Calculated properties

We ran r²SCAN with a full core hole on an O atom (neighbours In at 2.07 Å (which has 5 O), In at 2.10 Å (6 O), In at 2.17 Å (6 O)) in amorphous In-Ga-Zn-O (In:Ga:Zn = 4:2:3) (defect-free, melt-quenched sample 5, broadened by 1 eV, energy scale aligned to the experimental peak of ZnO) (remark: not checked against measurements; a learned potential made the glass) and found that its peak cross-section of the O K-edge absorption (1st of 2 peaks) is 0.98 Mb and its peak cross-section of the O K-edge absorption (2nd of 2 peaks) is 0.85 Mb.
When the F-43m BAs host with zinc incorporated at 1.56% of the boron lattice positions (5.7×10²⁰ cm⁻³) (neutral dopants in a periodic supercell, undoped r2SCAN lattice parameters, without SOC) is calculated with LAK on r²SCAN geometries (remark: the same calculation in HSE06 missed its lab check), the calculated change in the band gap (undoped host with as many holes in jellium) is 0.009 eV, the optical effective mass (undoped host with as many holes in jellium) is 0.338 m_e and the unscreened plasma energy (undoped host with as many holes in jellium) is 1.53 eV.
When the surface reaction Si3H8(ad) → SiH3SiHSiH3(ad) + H(ad) on the Si termination of tetragonal WSi2(112) in the presence of preadsorbed Si (14.5 atoms per nm²) (1.24 nm² of surface per periodic cell) is calculated with harmonic transition-state theory on r²SCAN+rVV10//rev-vdW-DF2 (remark: the same calculation in rev-vdW-DF2 missed its lab check on clean surfaces' barriers; the surface itself rearranges; the layer rearranges into a lower form than its reference; an adsorbed state may be short-lived; the search may have missed a lower arrangement of the layer), the log10 of the forward rate constant in s⁻¹ (200 °C) is 8.2, the log10 of the forward rate constant in s⁻¹ (300 °C) is 8.9 and the log10 of the forward rate constant in s⁻¹ (400 °C) is 9.4.
We ran r²SCAN molecular dynamics on the recoil ejection of HfF from the surface of HfO2(-111) (monoclinic), bare then modified, O ⟶ 2 F at 3.1 nm⁻² (single trajectory, E_recoil = 16.55 eV, HfF with its bridging ligands kicked collectively along the outward normal, 4 Hf–O + 2 Hf–F + 1 F–Hf bonds to the surface, Hf depth 1.78 Å below the top atom, cell area 1.31 nm², 0 K) (remark: may be off, as the trajectory didn't conserve energy well) and found that its gain in potential energy (at 150.43 fs) is 10.97 eV, its gain in potential energy (at 206.83 fs) is 12.02 eV and its gain in potential energy (at 281.67 fs) is 11.70 eV.